{"formula": "L12 scandium trialuminide", "case": "P = 4 GPa", "xc": "r²SCAN", "electronic density of states near the Fermi level (within about 0.2 eV) [states/eV per atom]": 0.285, "mean magnitude of the group velocity on the Fermi surface [10⁵ m/s]": 8.164}
{"formula": "Pt3Cd3Ga2", "sg": "No. 25", "case": "uniaxial [001] strain of +1.6%", "xc": "optB86b-vdW", "electronic density of states near the Fermi level (within about 0.2 eV) [states/eV per atom]": 0.329, "strain energy Es [meV/atom]": 0.715, "uniaxial stress σ (positive in tension) [GPa]": 0.912}
{"formula": "Pd3Cu", "sg": "Cmmm", "case": "on the lattice of Ni3Cu", "xc": "PBEsol", "electronic density of states near the Fermi level (within about 0.2 eV) [states/eV per atom]": 0.750}
{"formula": "silver indium ditelluride", "sg": "No. 160", "case": "(11-20) plane strained biaxially by -2.4%", "xc": "AM05", "electronic density of states near the Fermi level (within about 0.2 eV) [states/eV per atom]": 0.435, "mean magnitude of the group velocity on the Fermi surface [10⁵ m/s]": 6.257, "strain energy Es [meV/atom]": 5.165, "half-trace of the in-plane stress tensor (compression negative) [GPa]": -1.425}
{"formula": "ordered HgS0.5Te0.5", "sg": "No. 129", "case": "P = 3 GPa", "xc": "r²SCAN", "electronic density of states near the Fermi level (within about 0.2 eV) [states/eV per atom]": 0.465}
{"formula": "MoNbRu2", "sg": "P4/mmm", "xc": "PBEsol", "electronic density of states near the Fermi level (within about 0.2 eV) [states/eV per atom]": 1.136, "mean magnitude of the group velocity on the Fermi surface [10⁵ m/s]": 5.127, "G_VRH [GPa]": 81.30, "E_VRH [GPa]": 222.1, "C11 [GPa]": 332.1, "C12 [GPa]": 231.8}
{"formula": "TiNiSi2", "sg": "No. 123", "xc": "r²SCAN", "electronic density of states near the Fermi level (within about 0.2 eV) [states/eV per atom]": 0.448}
{"formula": "titanium monoarsenide", "sg": "No. 225", "case": "(001) plane strained biaxially by -3%", "xc": "r²SCAN", "electronic density of states near the Fermi level (within about 0.2 eV) [states/eV per atom]": 0.708, "mean magnitude of the group velocity on the Fermi surface [10⁵ m/s]": 4.798, "strain energy Es [meV/atom]": 36.18, "half-trace of the in-plane stress tensor (compression negative) [GPa]": -11.61}
{"formula": "ZrWSi", "sg": "No. 46", "xc": "MS2", "electronic density of states near the Fermi level (within about 0.2 eV) [states/eV per atom]": 0.518}
{"formula": "copper", "sg": "No. 225", "case": "(001) plane strained biaxially by +0.8%", "xc": "PBEsol", "electronic density of states near the Fermi level (within about 0.2 eV) [states/eV per atom]": 0.296, "mean magnitude of the group velocity on the Fermi surface [10⁵ m/s]": 10.97, "strain energy Es [meV/atom]": 0.602, "half-trace of the in-plane stress tensor (compression negative) [GPa]": 1.009}
{"formula": "nickel monoselenide", "sg": "No. 129", "case": "with the lattice vectors of CuSe", "xc": "r2SCAN+rVV10", "electronic density of states near the Fermi level (within about 0.2 eV) [states/eV per atom]": 1.274, "mean magnitude of the group velocity on the Fermi surface [10⁵ m/s]": 3.051}
{"formula": "fluorite-type PtSn2", "xc": "PBE", "electronic density of states near the Fermi level (within about 0.2 eV) [states/eV per atom]": 0.361, "mean magnitude of the group velocity on the Fermi surface [10⁵ m/s]": 8.878}